Simulation summary

1. monoclinic CsFeP₂O₇ (cesium iron(III) diphosphate) (P2₁/c, No. 14): r²SCAN+U maximum atomic magnetic moment μ_max 4.09 Bohr magnetons, saturation magnetisation μ_0M_s 0.00 T, energy gain of the FM state over the most stable alternative spin configuration -13 meV per magnetic atom